With rev-vdW-DF2, we obtain for F<sub>8</sub>Ge<sub>2</sub>Zr (space group #12) (+1% uniaxial strain along [010], other dimensions held) (remark: doubtful) a mean electron effective mass of 1.36 m_e.